Computed values

scandium selenide (Sc<sub>2</sub>Se<sub>3</sub>), two-dimensional crystal, bilayer, parallel stacking, Se over Sc by rev-vdW-DF2 → valence band maximum below the vacuum level 6.38 eV
La<sub>2</sub>SeSF<sub>2</sub> in P4mm, superlattice, 1/1 stacking by DFT-r2SCAN → directionally averaged hole effective mass (harmonic mean) 0.665 m_0
Ba<sub>2</sub>OTe in P4/nmm by DFT-HSE06 → electron band mass 0.38 m_0
SnGeS4 in I-4, 1 + 1 superlattice by DFT-HSE06 → mean atomic volume 27.0 Å^3/atom
LaBrClI in Pm, superlattice, 1/1 stacking by MACE-MPA-0 (machine-learned potential) → θ<sub>D</sub> from elastic constants 167.8 K
Zr<sub>6</sub>Si<sub>2</sub>BC in Amm2, superlattice, 2/2 stacking by DFT-r2SCAN → average distance d<sub>avg</sub> from B to the 6 nearest atoms 2.381 Å
IrRhCo8 in P2/m, 1 + 1 superlattice by DFT-r2SCAN → N(E) within ~0.4 eV of E<sub>F</sub> 0.884 states/eV per atom, electron spin polarization in an energy window around E<sub>F</sub> -62.06 %, maximum local spin moment 1.956 μ_B
ZnPd<sub>2</sub>Ag<sub>2</sub>Sr<sub>2</sub>Ge<sub>3</sub> in P-4m2, superlattice, 1/1 stacking by DFT-r2SCAN → N(E) within ~0.4 eV of E<sub>F</sub> 0.421 states/eV per atom
Y2CuAgO4 in P-3m1, 2 + 2 superlattice by BEEF-vdW → electron band mass 1.15 m_0
lithium thallium bromide (LiTlBr<sub>4</sub>) in C2/m by HSE06+D3(BJ) → ΔE<sub>f</sub> -1.14 eV per atom
PdTeS in P212121 by DFT-PBEsol → mass density 6.740 g/cm3, avg. NN distance r<sub>NN</sub> 2.394 Å, a 5.823 Å, b-axis lattice constant 5.993 Å, unit-cell parameter c 7.513 Å, average distance d<sub>avg</sub> from Te to the 3 nearest atoms 2.544 Å
intermetallic Ta<sub>6</sub>AgAu in P4/mmm, superlattice, 1/1 stacking by DFT (LDA) → N(E) within ~0.4 eV of E<sub>F</sub> 0.838 states/eV per atom
intermetallic TiFe<sub>2</sub>Al in P4/mmm by DFT (LDA) → N(E) within ~0.4 eV of E<sub>F</sub> 1.244 states/eV per atom, maximum local spin moment 0.000 μ_B
intermetallic V<sub>3</sub>Mo<sub>3</sub>Sn<sub>2</sub> in R32, superlattice, 1/1 stacking by DFT-HSE06 → calculated energy gap 0.00 eV
Gd2SbO2 in I4/mmm by optB88-vdW+U → N(E) within ~0.4 eV of E<sub>F</sub> 0.143 states/eV per atom, electron spin polarization in an energy window around E<sub>F</sub> -0.43 %, maximum local spin moment 6.843 μ_B
nickel palladium silicide (Ni<sub>2</sub>Pd<sub>2</sub>Si) in Cmmm, superlattice, 1/1 stacking by DFT (LDA) → reflectance at 589 nm 56.80 %, refractive index n (λ = 589 nm) 2.531, imaginary part of the refractive index at 589 nm 3.311, refractive index n (λ = 193 nm) 1.258, imaginary part of the refractive index at 193 nm 1.697